DFT results

Crystal	Method	Remark	Result	observed
Pd₂Si(11-21)/Au(111) junction	r2SCAN+rVV10	-	work of separation (WoS) 2.51 J/m^2; closest atomic contact across the interface 2.42 Å; ΔΦ (film relative to the substrate) -0.189 eV	-
Ag(001) on top of baddeleyite-type ZrO₂(−111)	r2SCAN+rVV10	this method failed a lab check: a work of adhesion's change between two substrates	interfacial cleavage energy 0.770 J/m^2; W_ad (capped at 2γ_metal) 0.773 J/m^2; wetting angle 114 °	Ag on ZrO2: work of adhesion = 0.43 J/m² (liquid metal)
Pnma SrTa2O6(001) on Fm-3m NaI(110)	r2SCAN+rVV10	-	work of separation (WoS) 0.618 J/m^2; closest atomic contact across the interface 2.26 Å; interface dipole barrier -0.489 eV	-
NbP(101)/CaIn₂P₂(0001) junction, lattice match 2	r2SCAN+rVV10	this method failed a lab check: work of separation	work of separation (WoS) 1.94 J/m^2	-
HfSiS(001)/tetragonal MoO₂(100) junction, lattice match 3	r2SCAN+rVV10	-	work of separation (WoS) 0.316 J/m^2; closest atomic contact across the interface 3.02 Å; ΔΦ (film relative to the substrate) -1.45 eV	-
Ta₂AlC(0001)/Cu(111) junction, lattice match 4	r2SCAN+rVV10	-	work of separation (WoS) 4.48 J/m^2; closest atomic contact across the interface 2.52 Å; ΔΦ (film relative to the substrate) 0.126 eV	-
MgF₂(100)/InGaP₂(001) [zincblende (100)] junction	r2SCAN+rVV10	-	work of separation (WoS) 0.213 J/m^2; closest atomic contact across the interface 2.26 Å; interface dipole barrier -0.258 eV	-
I41/amd Sn(100) on Fm-3m Au(110), fit 2	r2SCAN+rVV10	-	work of separation (WoS) 1.84 J/m^2; closest atomic contact across the interface 2.78 Å; ΔΦ (film relative to the substrate) -1.09 eV	-